Computed values

At the DFT-r2SCAN level, ordered Cd0.25Zn0.75O (Pmn21, no. 31) shows a Raman shift of the strongest line of 436 cm⁻¹, a strongest Raman peak area as % of total spectral area of 24, a scattering efficiency of the strongest Raman line of 240 ×10⁻⁹ per cm per sr, a Raman scattering efficiency dS/dΩ summed over all modes of 980 ×10⁻⁹ per cm per sr and an average electronic permittivity εel of 4.99. At the r²SCAN+rVV10 and r²SCAN level, Cd3BeTe4 (P-43m) shows a Raman shift of the strongest line of 55 cm⁻¹, a strongest Raman peak area as % of total spectral area of 72, a scattering efficiency of the strongest Raman line of 3600 ×10⁻⁹ per cm per sr, a Raman scattering efficiency dS/dΩ summed over all modes of 5100 ×10⁻⁹ per cm per sr and an average electronic permittivity εel of 7.42. At the DFT-r2SCAN level, B2K3O12Ta3 (P-62m, no. 189) shows a Raman shift of the strongest line of 52 cm⁻¹, a strongest Raman peak area as % of total spectral area of 39, a scattering efficiency of the strongest Raman line of 180 ×10⁻⁹ per cm per sr, a Raman scattering efficiency dS/dΩ summed over all modes of 480 ×10⁻⁹ per cm per sr and an average electronic permittivity εel of 3.87. At the r²SCAN+rVV10 and r²SCAN level, C5H11KO8S (P21, no. 4) shows a Raman shift of the strongest line of 3026 cm⁻¹, a strongest Raman peak area as % of total spectral area of 8, a scattering efficiency of the strongest Raman line of 35 ×10⁻⁹ per cm per sr, a Raman scattering efficiency dS/dΩ summed over all modes of 440 ×10⁻⁹ per cm per sr and an average electronic permittivity εel of 2.52. At the r²SCAN+rVV10 and r²SCAN level, ordered Mg0.25Hg0.75S (P-43m, no. 215) shows a Raman shift of the strongest line of 143 cm⁻¹, a strongest Raman peak area as % of total spectral area of 93, a scattering efficiency of the strongest Raman line of 2600 ×10⁻⁹ per cm per sr, a Raman scattering efficiency dS/dΩ summed over all modes of 2800 ×10⁻⁹ per cm per sr and an average electronic permittivity εel of 7.18. According to DFT-r2SCAN, NiAs-type CoSb has a Raman shift of the strongest line of 149 cm⁻¹. According to r²SCAN+rVV10 and r²SCAN, MgInGaTe4 (I-4) has a Raman shift of the strongest line of 98 cm⁻¹, a strongest Raman peak area as % of total spectral area of 54, a scattering efficiency of the strongest Raman line of 11000 ×10⁻⁹ per cm per sr, a Raman scattering efficiency dS/dΩ summed over all modes of 20000 ×10⁻⁹ per cm per sr and an average electronic permittivity εel of 7.77. According to DFT-r2SCAN, C6Cs2FeMgN6 (Fm-3m, no. 225) has a Raman shift of the strongest line of 234 cm⁻¹, a strongest Raman peak area as % of total spectral area of 38, a scattering efficiency of the strongest Raman line of 260 ×10⁻⁹ per cm per sr, a Raman scattering efficiency dS/dΩ summed over all modes of 690 ×10⁻⁹ per cm per sr and an average electronic permittivity εel of 2.85. At the DFT-r2SCAN level, Cu3VTe3Se (R3m) shows a Raman shift of the strongest line of 183 cm⁻¹, a strongest Raman peak area as % of total spectral area of 58, a scattering efficiency of the strongest Raman line of 15000 ×10⁻⁹ per cm per sr, a Raman scattering efficiency dS/dΩ summed over all modes of 26000 ×10⁻⁹ per cm per sr and an average electronic permittivity εel of 9.57. According to r²SCAN+rVV10 and r²SCAN, Mg2CdZn2Se5 (Imm2) has a Raman shift of the strongest line of 64 cm⁻¹, a strongest Raman peak area as % of total spectral area of 21, a scattering efficiency of the strongest Raman line of 37 ×10⁻⁹ per cm per sr, a Raman scattering efficiency dS/dΩ summed over all modes of 180 ×10⁻⁹ per cm per sr and an average electronic permittivity εel of 5.43. At the r²SCAN+rVV10 and r²SCAN level, GeSe3Si (C2/m, no. 12) shows a Raman shift of the strongest line of 185 cm⁻¹, a strongest Raman peak area as % of total spectral area of 36, a scattering efficiency of the strongest Raman line of 3400 ×10⁻⁹ per cm per sr, a Raman scattering efficiency dS/dΩ summed over all modes of 9400 ×10⁻⁹ per cm per sr and an average electronic permittivity εel of 7.35. At the DFT-r2SCAN level, Mg2ScSbO6 (R3) shows a Raman shift of the strongest line of 721 cm⁻¹, a strongest Raman peak area as % of total spectral area of 35, a scattering efficiency of the strongest Raman line of 100 ×10⁻⁹ per cm per sr, a Raman scattering efficiency dS/dΩ summed over all modes of 290 ×10⁻⁹ per cm per sr and an average electronic permittivity εel of 3.68. At the DFT-r2SCAN level, betaII-Li2O4SiZn shows a Raman shift of the strongest line of 824 cm⁻¹, a strongest Raman peak area as % of total spectral area of 25, a scattering efficiency of the strongest Raman line of 23 ×10⁻⁹ per cm per sr, a Raman scattering efficiency dS/dΩ summed over all modes of 93 ×10⁻⁹ per cm per sr and an average electronic permittivity εel of 2.86. According to r²SCAN+rVV10 and r²SCAN, ordered In0.5Al0.5PSe4 (P222, no. 16) has a Raman shift of the strongest line of 228 cm⁻¹, a strongest Raman peak area as % of total spectral area of 27, a scattering efficiency of the strongest Raman line of 1900 ×10⁻⁹ per cm per sr, a Raman scattering efficiency dS/dΩ summed over all modes of 6900 ×10⁻⁹ per cm per sr and an average electronic permittivity εel of 5.07. At the DFT-r2SCAN level, DyNiSb (F-43m) shows a Raman shift of the strongest line of 174 cm⁻¹, a strongest Raman peak area as % of total spectral area of 73, a scattering efficiency of the strongest Raman line of 8200 ×10⁻⁹ per cm per sr, a Raman scattering efficiency dS/dΩ summed over all modes of 11000 ×10⁻⁹ per cm per sr and an average electronic permittivity εel of 16.80. According to DFT-r2SCAN, H4MgSr (Cmc21, no. 36) has a Raman shift of the strongest line of 1367 cm⁻¹, a strongest Raman peak area as % of total spectral area of 13, a scattering efficiency of the strongest Raman line of 44 ×10⁻⁹ per cm per sr, a Raman scattering efficiency dS/dΩ summed over all modes of 330 ×10⁻⁹ per cm per sr and an average electronic permittivity εel of 3.80.